Computed values

* olivine-type CaMnGeO4: r²SCAN+U bulk modulus 104 GPa
* InAl2F9 [P321]: r2SCAN bulk modulus 27 GPa